Simulation summary

## bare (111) face of Cu$_2$O, surface Cu atom (bonded to O, and to N of the adsorbate; 0.3 Å below the adsorbate-free surface's top heavy atom) beside intact adsorbed SiMe2(NMe2)2, coverage 0.81 per nm²
r2SCAN ΔSCF on r2SCAN+rVV10 geometries results
remark: its lab check passed, but had no case like this; another termination may be more stable; the surface is metastable, as it has a lower form; less sure for a transition metal in a compound
Cu 2p3/2 binding energy shift relative to the substrate peak: 0.34 eV
initial-state contribution to the Cu 2p3/2 core-level shift relative to the substrate peak: -0.18 eV
Cu 2p3/2 final-state shift vs. the substrate line: 0.52 eV